Calculated properties

Crystal  Space group  Method  Electron effective mass m* [m_e]
C₁₅H₁₂N₂O  P-1  r2SCAN+rVV10  5.10
Ca₃Th₂PuP₆  C2/m  r2SCAN+rVV10  5.50
Cs2NaCl3  Cmcm  r2SCAN+rVV10  0.45
NaCr(CO3)(SO4)  P21  r2SCAN+U  3.20
Tl3Re2OCl10  I4/mmm  r2SCAN+rVV10  5.90
ZnBeSe₂  Pmn2₁  r2SCAN  0.37
tetragonal lead bismuth niobate  -  r2SCAN  0.48
Ba₂Nb₂TeO₁₀  Pbca  r2SCAN  2.30